Simulation summary

We ran HSE06 on monoclinic KPuSn2Br8 (space group P2/m, #10) and found that its calculated bandgap energy is 2.73 eV.